First-principles data

We ran LAK on r2SCAN geometries on an O atom (bonded to 4 In; 3.87 Å from the defect) at an O vacancy (charge +2; the missing O was bonded to 4 In; nearest metals In at 2.3 Å, In at 2.4 Å, In at 2.5 Å, In at 2.8 Å and In at 3.0 Å) in amorphous In-Ga-O with In:Ga = 2:1 (remark: such values missed their lab check; a learned potential made the glass) and found that its ¹⁷O QCC (C_Q) is -2.68 MHz.
When [AsO3(C2H4NO2)]2- (solvent: water) (tetrahedral, singlet, ligand bound by 1 amine N; ligand, in any protonation state: glycinate) is calculated with B3LYP-D4/C-PCM with 12 explicit outer waters, the average bond distance between As and the amine N of the ligand is 1.977 Å, the ⟨r(As–O_oxo)⟩ is 1.676 Å, the total number of HBs donated to the outer solvating waters is 2 and the nHB accepted from outer-shell waters is 10.
We ran HSE on La_Zr-H_i in ordered Hf0.5Zr0.5O2 (Pc) (polar orthorhombic phase, Hf and Zr in alternate (001) planes, charge +1, spin 1/2, about C1 symmetry, nucleus: Hf with 7 O at 2.01 to 2.28 Å, 4.01 Å from the atom with the most spin) (remark: a lower, rearranged state exists) and found that its spin density integrated over the atom's Voronoi cell is 0.007 electrons, its spin-up minus spin-down p occupation in the atom's PAW sphere is 0.002 electrons and its d-projected spin magnetization within the atom's PAW sphere is 0.003 electrons.
When gaseous AsFCl (name: chlorofluoroarsenic) is calculated with binary-encounter-Bethe (BEB) theory on Hartree-Fock orbitals with an ωB97M-V threshold (remark: this method missed its lab check), the peak electron-impact total ionization cross section (TICS) is 7.23 Å².